First-principles data

PET-OMat-S (machine-learned potential) run on Sb2AlP3 (Cm) finished: E_form = 0.00 eV per atom
GGA-PBE run on AgSbTi2O6 (R3) finished: E_form = -2.14 eV per atom
GGA-PBEsol run on ordered In0.4Ga0.4Al0.2Sb (No. 160) finished: E_form = -0.08 eV per atom
MACE-MPA-0+D3(BJ) (machine-learned potential) run on magnesium silicon nitride (MgSiN2) (No. 160) finished: E_form = -1.01 eV per atom
r²SCAN run on IrCu3 (No. 139) (remark: doubtful: it includes the strain energy of another functional's geometry) finished: E_form = 0.15 eV per atom
SevenNet-l3i5 (machine-learned potential) run on ordered Sn0.625Ge0.375O (No. 99), P4mm order with 17% unlike pairs (remark: doubtful: it includes the strain energy of another functional's geometry) finished: E_form = -1.17 eV per atom
LDA run on ordered Mo2Se0.5S0.5 (No. 164) (remark: doubtful: it includes the strain energy of another functional's geometry) finished: E_form = 0.04 eV per atom
rev-vdW-DF2 run on CsRbPdIBr5 (Imm2) finished: E_form = -1.27 eV per atom
GGA-PBEsol run on KLaSn2O6 (P4/mmm) finished: E_form = -2.26 eV per atom
LDA run on LiCaHfNbO6 (No. 216) finished: E_form = -3.22 eV per atom
r²SCAN run on ordered Cd0.25Hg0.25Zn0.5S (No. 156), P3m1 order with 30% unlike pairs finished: E_form = -0.70 eV per atom
GGA-PBE run on Pb2Ga2Te5 (No. 8) (remark: doubtful: it includes the strain energy of another functional's geometry) finished: E_form = -0.21 eV per atom